Calculated properties

Within optB86b-vdW, GaInSSe2 in Cc, #9 is found to have a m_e* of 0.22 mₑ. Within rVV10, Zr3SSeTe4 in P3m1, #156 (+2% (0001) biaxial strain, out-of-plane dimension fixed) (remark: without LO-TO splitting) is found to have a highest Γ-point phonon frequency of 256 1/cm. NaScO2 in P63/mmc was studied in hybrid DFT (HSE06), where its theoretical direct gap E_g,dir equals 6.324 eV. HgSrSi in P63/mmc, #194 (+2.4% [0001] uniaxial strain) was studied in DFT (LDA) (remark: doubtful: the k-mesh, or the interpolation on it, may be too coarse), where its longitudinal stress in uniaxial tension (+) or compression (−) equals 0.999 GPa. Within MACE-MPA-0 (machine-learned potential), MgAg2SiS3Se in Cm, #8 is found to have a cell volume per atom of 23 A^3/atom. Within Tersoff (force field), zinc-blende Si0.5Ge0.5 ([110] axis strained by +2.25%, remaining dimensions unchanged) is found to have an energy difference ΔE with respect to the unstrained lattice of 5.581 meV/atom and a longitudinal stress in uniaxial tension (+) or compression (−) of 3.688 GPa. Within hybrid DFT (HSE06), NiMg3O4 in Pm-3m, #221 (+3% [110] uniaxial strain) is found to have a net magnetization of 0.0 μB/atom. Within DFT-PBEsol, ordered Sc0.4Ga0.4In0.2N in Immm, #71 is found to have a formation energy per atom of -0.8 eV/atom. AlBAs2 in R3m, #160 (under 15 GPa pressure) was studied in DFT (r2SCAN), where its lowest zone-center optical phonon frequency (negative if imaginary) equals 41.36 1/cm. Within DFT (LDA), ZrPd2Si2 in I4/mmm is found to have a formation energy per atom of -0.9 eV/atom. Within SCAN, BiSeO in I4/mmm, #139 (under 4 GPa pressure) is found to have a theoretical E_gap of 0.6 eV. Within hybrid DFT (HSE06), dicopper telluride (Cu2Te) in P63/mmc, #194 is found to have a theoretical E_gap of 0.3 eV. As measured, Cu2Te (hexagonal) has a band gap of 1.1 eV (300 K, direct, uncertain).